Calculated properties

compound; symmetry; functional; remark; result
CaGa deposited on a-HfO₂; -; r²SCAN with HSE06 band edges; "a learned potential made the glass; doubtful"; Schottky barrier to the valence band 4.61 eV
a-SiO₂/a-HfO₂ interface with Ce–Zr oxide interlayer (cation ratio 50:50); -; DFT (r2SCAN); a learned potential made the glass; "threshold voltage shift -0.404 V; Δt (thickness added to the stack) 2.83 Å; ΔE per cation vs. crystalline oxide 0.473 eV"
Fd-3m LuIr2(100) on Pca21 ZrO2(100); -; r²SCAN+rVV10; this method failed a lab check: work of separation; work of separation 2.30 J/m²
Cu(110) [Fm3̄m] grown on LaTaO₄(001) [P2₁/c]; -; r²SCAN+rVV10; this method failed a lab check: work of separation; work of separation 1.00 J/m²
Si₁₋ₓGeₓ (x = 0.5)/Si₁₋ₓGeₓ (x = 0.28125) heterostructure, strained to Si₀.₅Ge₀.₅ (001); -; HSE06 + spin-orbit coupling; -; "CBO (second layer relative to the first layer) -0.213 eV; VBO (first layer relative to the second layer) 0.128 eV; theoretical energy gap of the first layer 0.968 eV; theoretical energy gap of the second layer 0.883 eV"
Fe₃O₄(100) [Fd3̄m] grown on ThCl₄(001) [I4₁/amd]; -; r²SCAN+rVV10; this method failed a lab check: work of separation; work of separation 0.762 J/m²
Ba₈O₂₄Sb₄Zr₃; Pm3̄m; DFT (r2SCAN); -; atomic volume 14.6 A^3/atom
P-1 Fe3Al2Si3(001) on R-3 ZnPdF6(12-32); -; r²SCAN+rVV10 with HSE06 band edges; -; "VBO (film relative to the substrate) 2.92 eV; CBO (film relative to the substrate) 0.0186 eV"